Simulation summary

Crystal & Case & Method & Remark & Result \\
\hline
bare Si(111), with adatoms and rest atoms (2×2) & etch step CH3Cl(g) → CH3 (on 1 Si) + Cl (on 1 Si) (CH3Cl breaking its C-Cl bond), 1.54 nm² cell & r2SCAN+rVV10 & - & zero-point correction to the activation barrier from the adsorbed state -0.02 eV; zero-point energy correction to the transition-state energy, relative to the separated reactants 0.00 eV; zero-point energy change upon adsorption prior to reaction 0.02 eV; ZPVE correction to ΔE$_{rxn}$ (product relative to separated reactants) 0.01 eV \\
hydroxylated α-cristobalite SiO$_2$(101) (single silanols, 4.9 OH/nm²) & reaction O-SiH(OH)2* + H2O → O-Si(OH)3* + H2 (co-reactant's ligand exchange; following O-H* + SiH(NMe2)3 → O-SiH(NMe2)2* + HNMe2 and then O-SiH(NMe2)2* + H2O → O-SiH(NMe2)(OH)* + HNMe2 and then O-SiH(NMe2)(OH)* + H2O → O-SiH(OH)2* + HNMe2; the grafted Si is bonded to one O of the surface), calculated in a cell of 1.63 square nanometers & r2SCAN+rVV10 & - & zero-point energy correction to the activation barrier from the adsorbed state -0.17 eV; zero-point energy correction to the transition-state energy relative to the separated reactants -0.06 eV; ZPE(adsorbed pre-reaction complex) − ZPE(separated reactants) 0.11 eV; zero-point vibrational energy (ZPVE) correction to the energy of reaction, from separated reactants to separated products -0.17 eV \\
Ge(100)-(2×1), with one H on each dimer atom & reaction Ge-H* + SiH2Cl2 → Ge-Cl* + SiH3Cl (ligand's swap with surface hydrogen), 1.28 nm² cell & r2SCAN+rVV10 & - & zero-point energy correction to the activation energy from the adsorbed state -0.02 eV; zero-point energy correction to the transition-state energy relative to the separated reactants 0.00 eV; ZPE shift of the initial-state adsorption energy (before reaction) 0.02 eV; zero-point correction to ΔE$_{rxn}$, from the separated reactants to the separated products -0.01 eV \\
Si0.5Ge0.5(100)-(2×1), with one F on each dimer atom & etch step (*Ge)GeF3 → *GeF + GeF2(g) (GeF2 leaving; once the site has reacted with 2 F2), 1.22 nm² cell & r2SCAN+rVV10 & one random arrangement of the alloy; other bonds change too & ΔZPE of the barrier -0.04 eV; ZPE correction to the reaction energy toward the non-interacting products -0.06 eV \\